* Co₄Pt₅Cu (P4/mmm): PBEsol magnetic moment per atom 0.9 μ_B/atom
* Li₄HF₃ (Pm3̄m): LDA reciprocal of the direction-averaged inverse hole effective mass 1.830 m₀, GH 56.38 GPa, Young's modulus E in the Hill approximation 135.4 GPa, C11 145.5 GPa, C12 40.38 GPa
* Na3TaF8 (C2/c), at 6 GPa: evGW0+BSE Eb (lowest direct exciton) 3.291 eV, energy of the lowest optically active exciton 8.171 eV, refractive index n at 589 nm with electron-hole interaction 1.467
* MnPdTe (R3m): HSE06 calculated energy band gap 0.0 eV